Simulation summary

Compound & Symmetry & System & Functional & Remark & Result \\
\hline
Ba$_{3}$Cr$_{2}$O$_{9}$Zr & P$\bar{3}$m1 & V$_\text{Cr}$[0] defect, supercell of 30 atoms & DFT (PBEsol) & - & N(E) within ~0.4 eV of E$_{F}$ 0.296 states/eV per atom; electron spin polarization in an energy window around E$_{F}$ 58.21 %; total spin moment per cell 2 μ_B; maximum site-projected spin moment 0.976 μ_B \\
Al$_{5}$Sr$_{2}$Zn$_{3}$ & P$\bar{4}$m2 & Al$_\text{Zn}$[0] defect (4-fold site), supercell of 30 atoms & DFT (PBEsol) & - & N(E) within ~0.4 eV of E$_{F}$ 0.329 states/eV per atom \\
Al$_{3}$Co$_{2}$PdZr$_{3}$ & P31m & V$_\text{Zr}$[0] defect, 27-atom cell, μ$_{i}$ = μ$_{i}$(pure element) & HSE06 hybrid DFT & doubtful: it includes the strain energy of another functional's geometry & formation energy E$_{f}$ 4.14 eV \\
CaRhAsF & P4/nmm & neutral F vacancy, 32-atom cell, from the pure elements & r2SCAN meta-GGA & - & formation energy E$_{f}$ 6.27 eV \\
Al$_{3}$As$_{4}$Ga$_{3}$P$_{2}$ & Pmm2 & Sn$_\text{Ga}$ defect (next to 3 As and 1 P), substituted fraction x = 1/6 & vdW-DF-cx & doubtful: it includes the strain energy of another functional's geometry & energy of substitution 1.55 eV \\
(11$\bar{2}$0)-oriented BeMgTe$_{3}$Zn surface & P3m1 & 8.5 Å thin film & HSE06 hybrid DFT & - & VBM depth below vacuum 5.97 eV \\
AsLa$_{6}$P$_{2}$Te$_{3}$ & P$\bar{1}$ & - & HSE06 hybrid DFT & - & N(E) within ~0.4 eV of E$_{F}$ 0.342 states/eV per atom \\
ordered Ge$_{0.9375}$Si$_{0.0625}$ & Fmm2 & V$_\text{Ge}$[0] defect (site 3 of 5), supercell of 32 atoms & r2SCAN meta-GGA & - & mean radial displacement of the defect's first coordination shell (positive outward) -0.257 Å; greatest distance moved by any host atom 0.319 Å \\
ordered Mg$_{0.4}$Zn$_{0.6}$S & Imm2 & V$_\text{Zn}$[0] defect (site 2 of 2), supercell of 30 atoms & r2SCAN meta-GGA & - & mean radial displacement of the defect's first coordination shell (positive outward) 0.014 Å; greatest distance moved by any host atom 0.093 Å \\
(101)-oriented HfPd$_{5}$Sc$_{4}$ surface & P4/mmm & 12.8 Å thin film & DFT (PBEsol) & - & work function 3.80 eV \\
(001)-oriented CaIn$_{2}$Ni surface & Cmcm & 11.3 Å thin film & HSE06 hybrid DFT & doubtful: it includes the strain energy of another functional's geometry & surface energy γ 1.18 J/m² \\
BSc$_{6}$Se$_{5}$ & C2/m & V$_\text{Se}$[0] defect (site 3 of 3), supercell of 36 atoms & r2SCAN meta-GGA & - & mean radial displacement of the defect's first coordination shell (positive outward) -0.006 Å; greatest distance moved by any host atom 0.040 Å \\
(001)-oriented Au$_{2}$Nb surface & Cmcm & 4.8 Å thin film & HSE06 hybrid DFT & - & work function 4.67 eV \\
Pt$_{3}$RuY$_{4}$ & P4/mmm & - & DFT (PBEsol) & - & N(E) within ~0.2 eV of E$_{F}$ 0.408 states/eV per atom; VRH shear modulus G 45.03 GPa; Young's modulus (Voigt–Reuss–Hill average) 120.6 GPa; elastic stiffness constant C$_{11}$ 190.0 GPa; elastic stiffness constant C$_{12}$ 85.76 GPa; elastic stiffness constant C$_{13}$ 97.74 GPa \\
TaWMo2P4 & P3m1 & (11-20) surface, 6.4 Å film & r2SCAN meta-GGA & - & mean NN distance 2.407 Å; slab thickness between the outermost nuclei 5.244 Å; shortest interatomic distance 2.351 Å \\
2H-MoS2 & P63/mmc & Co substituting for Mo, 1 in 8 & PBEsol+SOC & doubtful: the moment doesn't fit the electron count, so bands are partly filled on this k-mesh & calculated occupied-unoccupied gap 0.000 eV \\
(11$\bar{2}$0)-oriented AsCdGaS surface & R3m & 12.1 Å thin film & HSE06 hybrid DFT & - & EA 3.80 eV \\
(100)-oriented Pb$_{2}$Pt surface & I4/mcm & 13.9 Å thin film & AM05 & - & work function 3.48 eV \\
(110)-oriented Ba$_{2}$O$_{7}$V$_{2}$ surface & C2/m & 18.5 Å thin film & DFT (PBEsol) & - & EA 2.41 eV \\
Hf$_{4}$Mo$_{3}$ & C2/m & - & r2SCAN meta-GGA & - & lattice constant a 8.039 Å; cell parameter along the b axis 4.606 Å; cell parameter along the c axis 7.600 Å; volumetric mass density 12.63 g/cm^3; mean NN distance 2.811 Å; mean nearest-neighbour (NN) distance of hafnium for a coordination number of 8 2.915 Å \\
F$_{4}$Pd & - & Pt$_\text{Pd}$ defect in a sheet, substituted fraction x = 1/4 & r2SCAN meta-GGA & - & work function 9.43 eV \\
CoGeLi$_{2}$S$_{4}$ & Pc & Al$_\text{Co}$ defect, substituted fraction x = 1/4 & DFT (PBEsol) & - & total spin moment per cell 8 μ_B; maximum site-projected spin moment 2.011 μ_B \\
La2NiN2 & I4/mmm & neutral Ni-on-N antisite, 25-atom cell, from the pure elements & DFT (PBEsol) & - & formation energy E$_{f}$ 4.27 eV \\
Sr3Au9Ag2 & C2/m & neutral Sr vacancy (16-fold site), 28-atom cell & r2SCAN meta-GGA & - & N(E) within ~0.4 eV of E$_{F}$ 0.280 states/eV per atom \\
Co$_{2}$Ni$_{2}$Pt & I4/mmm & - & EAM (force field) & - & VRH shear modulus G 57.62 GPa; Young's modulus (Voigt–Reuss–Hill average) 156.5 GPa; elastic stiffness constant C$_{11}$ 279.1 GPa; elastic stiffness constant C$_{12}$ 119.6 GPa; elastic stiffness constant C$_{13}$ 166.9 GPa; elastic stiffness constant C$_{33}$ 198.3 GPa \\
(11$\bar{2}$0)-oriented ordered In$_{0.75}$Al$_{0.25}$P surface & R$\bar{3}$m & 3.8 Å thin film & r2SCAN meta-GGA & - & surface energy γ 0.52 J/m² \\
Mo$_{6}$NbV & P4/mmm & Ta$_\text{Nb}$ defect, substituted fraction x = 1/4 & BEEF-vdW & - & N(E) within ~0.4 eV of E$_{F}$ 0.566 states/eV per atom \\
Be$_{3}$Mg$_{3}$NiO$_{8}$ & C2/m & - & HSE06 hybrid DFT & doubtful & orientationally averaged effective hole mass (harmonic average) 1.558 mₑ \\
MoCo5 & P-62m & (10-10) surface, 15.1 Å film & DFT (PBEsol) & - & magnetization M 0.73 μB per atom \\
Ti2Nb2C3N & R-3m & - & SevenNet-0 (machine-learned potential) & - & elastic stiffness constant C$_{44}$ 165.4 GPa; ν$_{VRH}$ 0.296; speed of sound (longitudinal, polycrystalline) 8.476 km s⁻¹; shear sound speed (polycrystalline) 4.565 km s⁻¹; θ$_{D}$ from the mean sound velocity 688.1 K \\
(110)-oriented LaNi$_{3}$Zn$_{2}$ surface & Cmcm & 18.4 Å thin film & HSE06 hybrid DFT & doubtful: it includes the strain energy of another functional's geometry & surface energy γ 1.19 J/m² \\
(11$\bar{2}$0)-oriented δ-Al$_{3}$Ni$_{2}$ surface & - & 8.0 Å thin film & PET-OMat-S (machine-learned potential) & - & surface energy γ 1.65 J/m² \\